- Ta in Im-3m, cubic, uniaxial strain ⊥ (111), zero transverse strain: DFT-r2SCAN interatomic distance for the most elongated Ta–Ta neighbor pair under 15% tensile strain 3.289 Å, interatomic distance for the most elongated Ta–Ta neighbor pair under 18% tensile strain 3.375 Å, interatomic distance for the most elongated Ta–Ta neighbor pair under 21% tensile strain 3.461 Å, interatomic distance for the most elongated Ta–Ta neighbor pair under 24% tensile strain 3.547 Å